At the r2SCAN level, the Bi2Sr3(10-11) surface (space group R-3c) (10.4 Å thick film) shows a valence band maximum below the vacuum level of 3.5 eV.
At the PBEsol level, the NbGaO4(010) surface (space group Pnc2) (7.0 Å thick film) shows a valence band maximum below the vacuum level of 8.8 eV.
At the r2SCAN+D3(BJ) level, the Zn2Hg2SeTe3(11-20) surface (space group P3m1) (4.4 Å thick film) shows a valence band maximum below the vacuum level of 5.7 eV.
According to HSE06+D3, a sheet of TeAsI (space group P21/m) (1 layer) has a valence band maximum below the vacuum level of 5.8 eV.
At the EV93 level, the Pb3Mg2S3Se2(11-20) surface (space group R-3m) (4.0 Å thick film) shows a valence band maximum below the vacuum level of 4.9 eV.
According to HSE06, the Sn3As2S6(10-11) surface (space group P-3) (13.2 Å thick film) has a valence band maximum below the vacuum level of 5.1 eV.
At the vdW-DF3-opt1 level, the YSbS3(010) surface (space group P21/m) (8.1 Å thick film) shows a valence band maximum below the vacuum level of 5.7 eV.
According to PBEsol, the ZnCsAs(11-20) surface (space group P-6m2) (4.2 Å thick film) has a valence band maximum below the vacuum level of 3.0 eV.